DFT results

[LDA] polar Pca2₁ phase of HfO2 with 6.25 cat.% Si, (001)-oriented film, ε = -1% (biaxial), one Hf30Si2O64 special quasirandom structure, monodomain, x1 along the long cell axis, x3 along P referenced to fluorite (remark: not checked against measurements): piezoelectric constant d33,f of a clamped film (along its normal) = -3.86 pm/V
[r2SCAN-D4//PBE0-D3(BJ)] gas-phase reaction cyclo[CH(SiH3)CHCHCHCH] → Cp + SiH3: reaction enthalpy at 298 K = 271.6 kJ/mol
[scalar-relativistic CCSD(T)] isolated neutral H–Al atom pair, collision treated classically, repulsive wall only, lowest state found, as a function of relative translational energy (remark: not checked against measurements): momentum-transfer cross section (at 100 eV) = 0.642 Å², momentum-transfer cross section (at 300 eV) = 0.226 Å², momentum-transfer cross section (at 1000 eV) = 0.0631 Å²
[PBEsol (partly with r2SCAN force constants) + T-matrix and Boltzmann transport] zinc-blende InP in F-43m, S on P's site, charge +1, no free-carrier scattering, 1e20 defects/cm³ (remark: the same calculation in r2SCAN missed its lab check on dopants that give free carriers; the defect's scattering is probably a little low): lattice thermal conductivity at 200 K = 59.7 W/(m K), lattice thermal conductivity at 400 K = 27.2 W/(m K), lattice thermal conductivity at 600 K = 16.1 W/(m K)
[r2SCAN] a-InGaZnO4 model prepared by cooling at 270 K/ps, O atom (bonded to 2 Ga and 1 Zn at 1.79 to 2.01 Å), defect-free quenched configuration #2 (remark: such values missed their lab check; a learned potential made the glass; the sign means little, as η is near 1): quadrupole coupling C_Q of ¹⁷O = 5.03 MHz, field-gradient asymmetry η = 0.97
[optB88-vdW//r2SCAN+rVV10] clean Ru(0001) surface, reaction Hf(NMe2)4 → Hf(NMe2)3* + NMe2* (Hf(NMe2)4 = tetrakis(dimethylamido)hafnium), 1.01 nm² of surface per supercell (remark: not checked against measurements): reaction energy (from the separated reactants to the adsorbed products) = -3.22 eV
[LAK] A15 Mo3Ge in Pm-3n, r2SCAN-relaxed structure: mean Fermi velocity = 6.61 ×10⁵ m/s
[PBEsol on r2SCAN geometries] TiN in Fm-3m, Ta substituting for Ti at the unstable stacking fault for 1/2[1-10] slip on (110) (remark: not checked against measurements): segregation energy (on the site nearest the fault plane, negative if bound) = -0.133 eV
[CCSD(T)//ωB97X-D3(BJ)] the gas-phase dissociation GeMe(SiH3) → Ge(SiH3) + CH3 (remark: not checked against measurements): bond dissociation energy at 0 K = 2.65 eV
[scalar-relativistic ωB97M-V] isolated neutral He–F atom pair, lowest state found, impact parameter b = 0, vs. Ecm (remark: not checked against measurements): distance of closest approach (at 1000 eV) = 0.1308 Å, distance of closest approach (at 3000 eV) = 0.0605 Å
[RPBE on r2SCAN geometries] RuTi in Pm-3m, Mo migration by the vacancy mechanism, on Ru's site, paired with a vacancy of Ru (remark: the same calculation in r2SCAN missed its lab check; an upper bound): activation energy of diffusion at a fixed vacancy concentration = 4.00 eV
[a collision-limit estimate on ωB97M(2)//PBE0-D3(BJ)] gas-phase reaction GeCl3(OiPr) → GeCl3 + OiPr (remark: not checked against measurements): log10 of an upper bound on the high-pressure rate constant in s⁻¹ (200 °C) = -21.9, log10 of an upper bound on the high-pressure rate constant in s⁻¹ (300 °C) = -14.6, log10 of an upper bound on the high-pressure rate constant in s⁻¹ (400 °C) = -9.5